## gaseous MeSO3H, name: methanesulfonic acid
G0W0@ωB97X-D3(BJ)//ωB97X-D3(BJ) results
remark: not checked against measurements
binding energy of occupied level 11, counted from the highest, with levels of like energy grouped: 21.7 eV
binding energy of occupied level 12, counted from the highest, with levels of like energy grouped: 25.4 eV
binding energy of occupied level 13, counted from the highest, with levels of like energy grouped: 31.8 eV
binding energy of occupied level 14, counted from the highest, with levels of like energy grouped: 32.8 eV
binding energy of occupied level 15, counted from the highest, with levels of like energy grouped: 35.6 eV